Computed values

GGA-PBEsol run on TlNO2 (thallium(I) nitrite) (P3121), -1.2% biaxial strain in the (0001) plane finished: hole effective mass (harmonic mean over directions) = 1.267 m0, ΔE vs. the undeformed cell = 0.958 meV atom⁻¹, half-trace of the in-plane stress tensor (compression negative) = -0.573 GPa
EV93 run on B20 manganese monosilicide, +1% uniaxial strain along [001] finished: net magnetization = 0.50 Bohr magnetons per atom [measured: unstrained MnSi (P213): saturation moment per atom 0.2 μB (below Curie temperature)]